Formula, Symmetry, System, Method, Result
ErReAu4, No. 216, lattice parameters set to ErRePt4 values, DFT-PBEsol, mean distance to the nearest neighbour 2.755 Å; mean distance from the Au site to its 6 nearest neighbours 2.610 Å
Mo2ZrVSe8, P-3m1, on the lattice of Hf2ZrVSe8, rVV10, mean distance to the nearest neighbour 2.651 Å; mean distance from the Mo site to its 6 nearest neighbours 2.648 Å
ScTaSb2Cl2, No. 10, lattice parameters set to ScTaBi2Cl2 values, PBE+D3(BJ), mean distance to the nearest neighbour 2.635 Å; mean distance from the Sb site to its 5 nearest neighbours 3.029 Å
MoSeTe, No. 156, shear strain of +1.5% between the [11-20] and [0001] directions, rev-vdW-DF2, mean distance to the nearest neighbour 2.609 Å; shortest distance from Te to its first shell of neighbours 2.717 Å; longest distance from Te to its first shell of neighbours 2.723 Å